tetragonal Ag2CaGe2 (I4/mmm), neutral vacancy on the Ag sublattice (VAg), 25-atom supercell; AM05; mean density of states in a window of roughly ±0.4 eV centred on EF 0.364 states/eV per atom
monoclinic ordered Sn1.25Ge0.75Te (Cm); r2SCAN+rVV10; ΔHf 0.03 eV per atom
Rb2Na3Br5 (C2/m), neutral Br vacancy (next to 4 Na), 30-atom cell; r2SCAN meta-GGA; net spin magnetization integrated over the cell 1 Bohr magnetons; maximum site-projected spin moment 0.055 Bohr magnetons
tetragonal Sn2TiV5 (P-4m2), Ta-for-Ti substitution (Ta_Ti), site fraction 1/4; DFT (PBEsol); mean density of states in a window of roughly ±0.4 eV centred on EF 1.342 states/eV per atom
HfTiSe4 (P2/m); HSE06+D3(BJ) (remark: doubtful: it includes the strain energy of another functional's geometry); enthalpy of mixing ΔH_mix from the P-3m1 end members HfSe2 and TiSe2 17.62 meV per atom
(001)-oriented cubic NiSSe surface (P213), film thickness 8.5 Å; DFT (PBEsol); mean density of states in a window of roughly ±0.2 eV centred on EF 0.628 states/eV per atom
MAX-phase CGaV2; HISS; mean density of states in a window of roughly ±0.4 eV centred on EF 0.392 states/eV per atom
tetragonal Br2HK (I4/mcm); PET-MAD-S 1.6 (machine-learned potential); bulk modulus B0 14 GPa
tetragonal Co2CuNbTa2 (I4/mmm); DFT (PBEsol); ΔHf -0.05 eV per atom
monoclinic HfSe6TiV (Cm), isolated sheet, number of layers: 2; rVV10; magnetization M 0.13 μB/atom
monoclinic ordered PtSe1.4Te0.6 (Cm), isolated sheet, 1 ML; mBEEF; theoretical energy band gap 1.05 eV
Rb2MoOBr5 (I4mm), Ta substituting for Mo, 1 in 4; DFT (PBEsol); net spin magnetization integrated over the cell 3 Bohr magnetons; maximum site-projected spin moment 0.437 Bohr magnetons
(10-10)-oriented trigonal Ba2InPt4Sn surface (P-3m1), film thickness 12.0 Å; HSE06 hybrid DFT (remark: doubtful: it includes the strain energy of another functional's geometry); surface energy 1.13 J m-2
YbPtGe (Pnma), (010) surface, 6.5 Å film; HISS; mean density of states in a window of roughly ±0.2 eV centred on EF 0.570 states/eV per atom
ScIn4AlN6 (C2), neutral In vacancy (site 3 of 4), 36-atom cell; BLYP; net spin magnetization integrated over the cell 3.001 Bohr magnetons; maximum site-projected spin moment 0.506 Bohr magnetons
(110)-oriented tetragonal Fe3LaTa2 surface (P4/mmm), film thickness 6.4 Å; AM05; magnetization M 0.42 μB/atom
YSi2 (P6/mmm), Ge substituting for Si, 1 in 16; N12; ΔE_sub 0.39 eV
LiAl2Pt3Pd6 (C2/m); DFT (PBEsol); mean density of states in a window of roughly ±0.4 eV centred on EF 0.762 states/eV per atom; G_Hill 68.41 GPa; polycrystalline Young's modulus (Hill) 183.6 GPa; ω_max(Γ) of the simulation cell 363.1 1/cm; enthalpy of mixing ΔH_mix from the P4/mmm end members LiPtPd2 and AlPtPd2 0.568 meV per atom; Poisson's ratio (Hill) 0.342
triclinic In2S2SeSi (P-1), isolated sheet, number of layers: 2; r2SCAN+rVV10; theoretical minimum direct energy gap 1.814 eV
(010)-oriented orthorhombic Au3Bi2Mg8 surface (Cmmm), film thickness 21.9 Å; r2SCAN meta-GGA; mean nearest-neighbour distance 2.786 Å; extent of the slab's atomic coordinates along the surface normal 21.50 Å; minimum distance between any two atoms 2.666 Å
monoclinic ordered Ta0.5Nb0.5P (Pc); DFT (PBEsol); theoretical energy of the lowest unoccupied state relative to the highest occupied state 0.000 eV
V2Ru (I4/mmm), neutral Ru vacancy, 27-atom cell, Ru-rich; r2SCAN meta-GGA; E_form 3.34 eV
triclinic Bi3S4Sb3Te5 (P1), isolated sheet, number of layers: 2; sX-LDA; theoretical energy band gap 0.54 eV
monoclinic Nb2PdS6 (C2/m); PET-OMat-S (machine-learned potential) (remark: doubtful: it includes the strain energy of another functional's geometry); ΔHf -0.80 eV per atom
monoclinic CsO4Rb3Rh (Cm); MACE-MPA-0 (machine-learned potential); polycrystalline transverse sound velocity 1.613 km/s; ΘD (elastic) 188.0 K
trigonal ordered ZnS0.5Se0.375Te0.125 (P3m1), Sb-for-S substitution (SbS) (site 3 of 4), site fraction 1/12; r2SCAN+D4 (remark: doubtful: it includes the strain energy of another functional's geometry); ΔE_sub 3.19 eV
Pt7Cu (Fm-3m); r2SCAN+rVV10; mean density of states in a window of roughly ±0.4 eV centred on EF 1.092 states/eV per atom
rhombohedral Co7Ge3Si3Ti4 (R3m), Au-for-Co substitution (AuCo) (12-fold site), site fraction 1/14; HSE06 hybrid DFT (remark: doubtful: the cells may differ in a second way, such as a distortion that only some of them made, so their differences needn't come from the stated change); mean density of states in a window of roughly ±0.4 eV centred on EF 0.401 states/eV per atom
Ag6InAl (R-3), (11-20) surface, 7.6 Å film; HSEsol; mean density of states in a window of roughly ±0.2 eV centred on EF 0.289 states/eV per atom
orthorhombic CaCu2O3 (Pmmn), Cl-for-O substitution (ClO) (4-fold site), site fraction 1/24; SevenNet-0 (machine-learned potential); ΔE_sub 1.63 eV
Pt2Sn (I4/mmm), (100) surface, 9.8 Å film; r2SCAN meta-GGA; WF 4.85 eV
Sc2Sb (P4/nmm), (101) surface, 11.0 Å film; r2SCAN meta-GGA; mean nearest-neighbour distance 2.902 Å; extent of the slab's atomic coordinates along the surface normal 9.447 Å; minimum distance between any two atoms 2.773 Å